## diamond cubic Si in Fd-3m, Au on Si's site next to interstitial F, charge +1, spin 1/2, about Cs symmetry, nucleus: Au with 6 Si at 2.44 to 2.91 Å and 1 F at 2.57 Å, part of the defect, 2.46 Å from the atom with the most spin
HSE06 results
remark: transition-metal guests' couplings missed their lab check
¹⁹⁷Au isotropic hyperfine coupling constant: -71.8 MHz
axial hyperfine constant b of the ¹⁹⁷Au nucleus (where A∥ = a + 2b): 14.8 MHz

## alpha-quartz silica, substitutional gold impurity at the silicon site (AuSi), charge +1, spin 1, about C1 symmetry, nucleus: Au with 4 O at 1.87 to 1.89 Å, part of the defect and with the most spin
r2SCAN on HSE06 geometries results
remark: transition-metal guests' couplings missed their lab check; the orbital term is left out, and may be large
¹⁹⁷Au isotropic hyperfine coupling constant: -53.3 MHz
axial hyperfine constant b of the ¹⁹⁷Au nucleus (where A∥ = a + 2b): 3.27 MHz

## β-silicon nitride in P63/m, no. 176, substitutional gold impurity at the silicon site (AuSi), charge +1, spin 1, about C1 symmetry, nucleus: Au with 4 N at 1.94 to 2.14 Å, part of the defect, 1.94 Å from the atom with the most spin
DD-PBE0 on HSE06 geometries results
remark: transition-metal guests' couplings missed their lab check; the orbital term is left out, and may be large
¹⁹⁷Au isotropic hyperfine coupling constant: -83.0 MHz
axial hyperfine constant b of the ¹⁹⁷Au nucleus (where A∥ = a + 2b): 9.31 MHz

## monoclinic hafnium oxide, interstitial gold atom (Au_i), charge 0, spin 1/2, about C1 symmetry, nucleus: Au with 3 O at 2.17 to 2.35 Å and 4 Hf at 2.59 to 2.81 Å, part of the defect and with the most spin
HSE06 results
remark: transition-metal guests' couplings missed their lab check; this charge is never the stable one
¹⁹⁷Au isotropic hyperfine coupling constant: 1614 MHz
axial hyperfine constant b of the ¹⁹⁷Au nucleus (where A∥ = a + 2b): 4.32 MHz